DFT-r2SCAN run on SrMg2Pt3 (space group P6/mmm) finished: zz component of the Pt electric-field-gradient tensor in its principal axis system = -26.8 ×10²¹ V/m², ηQ(Pt) = 0.77
HSE06 with spin–orbit coupling run on Bi2Se3 (bismuth(III) selenide) (space group No. 11) finished: intrinsic Seebeck coefficient at 300 K with DOS scattering = -1006 uV/K
r2SCAN with spin–orbit coupling run on As2CrRh (space group No. 26) finished: magnetocrystalline anisotropy constant = 0.034 MJ/m³, E_MCA = 0.013 meV per magnetic atom
DFT-HSE06 run on amorphous Si3N4, N vacancy (remark: this method failed its lab check in oxides; a learned potential made the glass; the carrier often lies away from the defect) finished: standard deviation over sites of the +2/+1 transition level above the valence band edge = 0.49 eV
DFT-r2SCAN run on AuMg4 (space group No. 87), 197Au Mössbauer spectroscopy finished: quadrupole splitting (QS) at the Au site = 0.39 mm/s, zz component of the Au electric-field-gradient tensor in its principal axis system = 3.64 ×10²¹ V/m², ηQ(Au) = 0.00
DFT-r2SCAN run on La2IrSi2 (space group C2/m), 193Ir Mössbauer spectrum finished: quadrupole splitting (QS) at the Ir site = 6.75 mm/s, zz component of the Ir electric-field-gradient tensor in its principal axis system = 43.8 ×10²¹ V/m², ηQ(Ir) = 0.06
DFT-r2SCAN run on CaMg2(PO4)2 (space group P-3), at 300 K finished: κL along a in a single 100 nm grain = 3.0 W/(m K), grain-interior phonon thermal conductivity parallel to b at 100 nm grain size = 3.0 W/(m K), κL ∥ c (within one 100 nm grain) = 2.6 W/(m K)
r2SCAN+rVV10 shifted to the HSE06 gap run on BeIn2Cl4 (space group I-42m) finished: direct absorption edge (α = 10 μm⁻¹) = 1.18 eV, optical absorption coefficient for vertical transitions at a wavelength of 589 nm = 19 per μm
DFT-r2SCAN run on LaCoIrP2 (space group I-4m2) finished: zz component of the Ir electric-field-gradient tensor in its principal axis system = 3.00 ×10²¹ V/m², ηQ(Ir) = 0.15, size of the Ir NMR quadrupolar coupling CQ = 59.3 MHz, max. NQR freq. (Ir) = 29.8 MHz
r2SCAN+rVV10 with HSE06 band edges run on PrOBr (praseodymium oxybromide) (space group No. 129), native oxygen interstitial (remark: further charges may be stable; 4f levels left out) finished: ε(2+/0) − Ev = 0.24 eV
r2SCAN+rVV10 with HSE06 band edges run on BiOCl(001) (P4/nmm)/Ba2Bi2O5(100) (P21/c) heterostructure (remark: this method missed its lab check) finished: conduction-band edge of the film above that of the substrate = -0.39 eV
r2SCAN with HSE06 band edges run on Bi2O7Sr2 (space group No. 74), native strontium interstitial, host decomposition products as atomic reservoirs (remark: further charges may be stable) finished: energy of defect formation with the Fermi level at the gap centre = 1.36 eV
DFT-r2SCAN run on Al8AuRh2 (space group No. 12), 197Au Mössbauer spectroscopy finished: quadrupole splitting (QS) at the Au site = 1.22 mm/s, zz component of the Au electric-field-gradient tensor in its principal axis system = 11.4 ×10²¹ V/m², ηQ(Au) = 0.13
r2SCAN with HSE06 band edges run on thoreaulite (O6SnTa2), tungsten dopant on a tantalum site finished: ε(+/0) − Ev = 2.02 eV, donor ionization energy (+/0) = 1.02 eV, acceptor ionization energy (0/-) = 2.27 eV, Ec − ε(0/-) = 0.76 eV
DFT-r2SCAN run on LiAuF4 (lithium tetrafluoroaurate) (space group No. 15) finished: size of the Au NMR quadrupolar coupling CQ = 295 MHz, max. NQR freq. (Au) = 149 MHz
DFT-r2SCAN run on amorphous ZrO2, interstitial Co, mean over sites (remark: the same calculation in HSE06 failed its lab check; a learned potential made the glass) finished: ε(4+/2+) − Ev = 0.65 eV
DFT-r2SCAN run on HfIr4Zn2Zr (space group No. 123) finished: zz component of the Ir electric-field-gradient tensor in its principal axis system = 0.96 ×10²¹ V/m², ηQ(Ir) = 0.70, size of the Ir NMR quadrupolar coupling CQ = 19.0 MHz, max. NQR freq. (Ir) = 10.2 MHz
r2SCAN with spin–orbit coupling run on FeMnV3 (space group No. 12) finished: orbital magnetic moment of manganese with spins along the b axis = 0.009 μ_B, orbital magnetic moment of iron with spins along the b axis = 0.036 μ_B, Mn orbital magnetic moment (spin quantization axis along [0.01 0 1]) = 0.009 μ_B, Fe orbital magnetic moment (spin quantization axis along [0.01 0 1]) = 0.037 μ_B
HSE06 with spin–orbit coupling run on kermesite (antimony oxysulfide), conduction-band electrons finished: Seebeck coefficient α for a doping density of 1e+21/cm³ at 300 K = -14 uV/K
DFT-r2SCAN run on AlMn2V (space group No. 225), neutral aluminum vacancy, aluminum-rich environment (remark: ends as V on Al's site beside a vacancy of V) finished: ΔM_net = 0.6 μ_B
r2SCAN+rVV10 with HSE06 band edges run on O7STe2 (space group No. 31), vanadium dopant on a tellurium site, defect formation energy minimized over growth conditions (remark: further charges may be stable) finished: energy of defect formation with the Fermi level at the gap centre = 1.06 eV
r2SCAN with spin–orbit coupling run on MnNi9Zn2 (space group P4/mmm) finished: magnetocrystalline anisotropy constant = -0.20 MJ/m³, E_MCA = -0.021 meV per magnetic atom
DFT-r2SCAN run on Au2La3Sn4 (space group No. 12), 197Au Mössbauer spectroscopy finished: quadrupole splitting (QS) at the Au site = 2.44 mm/s, zz component of the Au electric-field-gradient tensor in its principal axis system = 22.5 ×10²¹ V/m², ηQ(Au) = 0.36
r2SCAN+rVV10 shifted to the HSE06 gap run on C17H12F4O (space group P-1) finished: νd = 10